Computed values

Ca2Cu3O5 (Cmmm, orthorhombic) by r²SCAN+U -> largest site-resolved magnetic moment 0.59 μB, saturation magnetisation μ_0M_s 0.00 T
Mn5GeO12 (Cmmm) by DFT-HSE06 -> largest site-resolved magnetic moment 2.54 μB, saturation magnetisation μ_0M_s 0.21 T, energy of the lowest non-ferromagnetic order relative to the ferromagnetic state -22 meV per magnetic atom
ReO2 (Pbcn) by r²SCAN+rVV10 -> largest site-resolved magnetic moment 0.32 μB, saturation magnetisation μ_0M_s 0.00 T, energy of the lowest non-ferromagnetic order relative to the ferromagnetic state -23 meV per magnetic atom
FeGa (P4/mmm, tetragonal) by DFT-r2SCAN -> largest site-resolved magnetic moment 2.61 μB, saturation magnetisation μ_0M_s 0.00 T, absolute value of the spin polarization at E_F 0.00 %, energy of the lowest non-ferromagnetic order relative to the ferromagnetic state -134 meV per magnetic atom
Sr3Cr2O5 (Immm, orthorhombic) by DFT-r2SCAN -> largest site-resolved magnetic moment 2.71 μB, saturation magnetisation μ_0M_s 0.00 T, energy of the lowest non-ferromagnetic order relative to the ferromagnetic state -295 meV per magnetic atom
InTi5N4 (P-3m1, trigonal) by DFT-r2SCAN (remark: the magnetic order is undecided) -> largest site-resolved magnetic moment 0.20 μB, saturation magnetisation μ_0M_s 0.00 T, absolute value of the spin polarization at E_F 0.00 %, energy of the lowest non-ferromagnetic order relative to the ferromagnetic state -1.1 meV per magnetic atom
NiCu5Be2 (P4/mmm, tetragonal) by DFT-r2SCAN (remark: the magnetic order is undecided) -> largest site-resolved magnetic moment 0.24 μB, saturation magnetisation μ_0M_s 0.03 T, absolute value of the spin polarization at E_F 1 %, energy of the lowest non-ferromagnetic order relative to the ferromagnetic state 0.0 meV per magnetic atom
CuMoO4-III (P-1) by r²SCAN+U -> largest site-resolved magnetic moment 0.72 μB, saturation magnetisation μ_0M_s 0.00 T, energy of the lowest non-ferromagnetic order relative to the ferromagnetic state -12 meV per magnetic atom
Ti7MnFe16Si8 (Fm-3m, cubic) by DFT-r2SCAN -> largest site-resolved magnetic moment 2.89 μB, saturation magnetisation μ_0M_s 0.10 T, absolute value of the spin polarization at E_F 100 %, energy of the lowest non-ferromagnetic order relative to the ferromagnetic state 35 meV per magnetic atom
SmAl2C2 (P63/mmc, hexagonal) by DFT-r2SCAN (remark: 4f moments left out) -> largest site-resolved magnetic moment 0.07 μB, saturation magnetisation μ_0M_s 0.00 T, absolute value of the spin polarization at E_F 0.00 %
Ca4CrV3O12 (P-1) by r²SCAN+U -> largest site-resolved magnetic moment 2.30 μB, saturation magnetisation μ_0M_s 0.00 T, energy of the lowest non-ferromagnetic order relative to the ferromagnetic state -12.4 meV per magnetic atom
Ni7GeO12 (P1, triclinic) by r²SCAN+U -> largest site-resolved magnetic moment 1.63 μB, saturation magnetisation μ_0M_s 0.51 T, energy of the lowest non-ferromagnetic order relative to the ferromagnetic state 3 meV per magnetic atom
NaSc2ZrO2N2 (P63/mmc, hexagonal) by r²SCAN+rVV10 -> largest site-resolved magnetic moment 0.26 μB, saturation magnetisation μ_0M_s 0.00 T, energy of the lowest non-ferromagnetic order relative to the ferromagnetic state -44 meV per magnetic atom
NbMnCo2 (Fm-3m, cubic) by DFT-r2SCAN -> largest site-resolved magnetic moment 3.57 μB, saturation magnetisation μ_0M_s 1.33 T, absolute value of the spin polarization at E_F 87 %, energy of the lowest non-ferromagnetic order relative to the ferromagnetic state 100 meV per magnetic atom
NaCr3Te3 (P63/m, hexagonal) by DFT-r2SCAN -> largest site-resolved magnetic moment 3.45 μB, saturation magnetisation μ_0M_s 0.00 T, energy of the lowest non-ferromagnetic order relative to the ferromagnetic state -267 meV per magnetic atom
layered perovskite Sr2RuO4 by DFT-r2SCAN (remark: the magnetic order is undecided) -> largest site-resolved magnetic moment 1.09 μB, saturation magnetisation μ_0M_s 0.24 T, absolute value of the spin polarization at E_F 99 %, energy of the lowest non-ferromagnetic order relative to the ferromagnetic state 2 meV per magnetic atom